Calculated properties

HISS gives a near-interface Si vacancy in SiO2/Si0.5Ge0.5(001) with the Si0.5Ge0.5 strained to match Si (z = 2.2 Å into Si0.5Ge0.5, with z = 0 at interface 1, site surrounded by 2 Ge and 2 Si nearest neighbours) (remark: one site in one model; shallow levels aren't counted) a stable charge state at the VBM of Si0.5Ge0.5 of 0.00 e and a q (E_F at Si0.5Ge0.5 CBM) of -2 e.
HISS gives a Si vacancy near the interface of HfO2/SiO2 on Si0.5Ge0.5(001) strained to Si (7.4 Å into the Si0.5Ge0.5 from interface 1, the upper (001) face of Si0.5Ge0.5 against SiO2, at a site bonded to 4 Si) (remark: one site in one model; shallow levels aren't counted; the defect moves or rebonds away from this site; its rebonding leaves an atom further out short of a bond) a stable charge state at the VBM of Si0.5Ge0.5 of 1 e and a q (E_F at Si0.5Ge0.5 CBM) of -2 e.